| Formula | Space group | Theory | Mixing enthalpy with respect to R3m BiSb and R3m BiAs [meV per atom] |
|---|---|---|---|
| Bi2SbAs | Pm | PET-OMAD-S (machine-learned potential) | 20.29 |